Computed values

formula & symmetry & system & functional & remark & result \\
\hline
TiNbSi2 & Immm & uniaxial strain ∥ [010]: -3.6%, transverse dimensions constant & PBEsol & - & ⟨dNN⟩ 2.568 angstrom; d_min(Nb–first shell) 2.599 angstrom; first-shell Nb bond distance (max.) 2.841 angstrom \\
Fe3Co2 & Fmmm & (001)-plane biaxial strain: +2.25%, cell clamped out of plane & PBEsol & - & ⟨dNN⟩ 2.427 angstrom; d_min(Co–first shell) 2.419 angstrom; first-shell Co bond distance (max.) 2.469 angstrom \\
Hf3NbN4 & Pm-3m & fixed Ti3NbN4 cell & PBE & - & ⟨dNN⟩ 2.150 angstrom; average Hf-site bond length (6 nearest neighbors) 2.150 angstrom \\
WMoN2 & Pmc21 & -2.4% biaxial strain in the (010) plane, other dimensions held & PBEsol & - & ⟨dNN⟩ 2.115 angstrom; d_min(W–first shell) 2.111 angstrom; first-shell W bond distance (max.) 2.142 angstrom \\
ordered W0.5Mo0.5Al5 & P312 & (0001)-plane biaxial strain: +2%, cell clamped out of plane & PBE & - & ⟨dNN⟩ 2.770 angstrom; d_min(Al–first shell) 2.763 angstrom; first-shell Al bond distance (max.) 2.955 angstrom \\
B20 MnSi & P213 & -1.5% biaxial strain in the (001) plane, other dimensions held & PBE & - & ⟨dNN⟩ 2.268 angstrom; d_min(Si–first shell) 2.268 angstrom; first-shell Si bond distance (max.) 2.790 angstrom \\
AuPF4 & Cmmm & - & r2SCAN+D3(BJ) & doubtful & ⟨dNN⟩ 1.825 angstrom; average P-site bond length (6 nearest neighbors) 2.114 angstrom \\
α-Si3N4 & P31c & +3.6% shear strain between [0001] and [1-100] & PBEsol & - & ⟨dNN⟩ 1.737 angstrom; d_min(N–first shell) 1.723 angstrom; first-shell N bond distance (max.) 1.766 angstrom \\
alpha-SnO & - & (001)-plane biaxial strain: -3.6%, cell clamped out of plane & PBE+D3(BJ) & - & ⟨dNN⟩ 2.208 angstrom; d_min(O–first shell) 2.208 angstrom; first-shell O bond distance (max.) 2.208 angstrom \\
Hf2TiS6 & - & 2D slab, biaxial strain ε∥ = +1.5% & PBEsol & - & ⟨dNN⟩ 2.478 angstrom; geometric thickness (center to center of the outermost atoms) 2.904 angstrom; d_min(Ti–first shell) 2.431 angstrom; first-shell Ti bond distance (max.) 2.454 angstrom \\
Ca2CdSnF8 & P4mm & fixed Ca2PbSnF8 cell & PBE+D3(BJ) & - & ⟨dNN⟩ 2.244 angstrom; average Cd-site bond length (5 nearest neighbors) 2.177 angstrom \\
Hf3Zr3CN5 & Cm & uniaxial strain ∥ [100]: +3%, transverse dimensions constant & PBE & - & ⟨dNN⟩ 2.291 angstrom; d_min(N–first shell) 2.284 angstrom; first-shell N bond distance (max.) 2.393 angstrom \\
CoNi7Ge4Si4 & Pm & (010)-plane biaxial strain: +2%, cell clamped out of plane & r2SCAN & - & ⟨dNN⟩ 2.314 angstrom; d_min(Si–first shell) 2.263 angstrom; first-shell Si bond distance (max.) 2.772 angstrom \\
Re2S3Se & P3m1 & on the lattice of W2S3Se & PBE+D3(BJ) & - & ⟨dNN⟩ 2.415 angstrom; average Re-site bond length (6 nearest neighbors) 2.436 angstrom \\
Zn2GeHfO6 & R3 & (0001)-plane biaxial strain: +1.6%, cell clamped out of plane & PBEsol & - & ⟨dNN⟩ 1.969 angstrom; d_min(Zn–first shell) 2.012 angstrom; first-shell Zn bond distance (max.) 2.261 angstrom \\
In5GaSe6 & - & sheet, -1.5% biaxial strain in its plane & r2SCAN & - & ⟨dNN⟩ 2.586 angstrom; geometric thickness (center to center of the outermost atoms) 5.481 angstrom; d_min(Se–first shell) 2.451 angstrom; first-shell Se bond distance (max.) 2.653 angstrom \\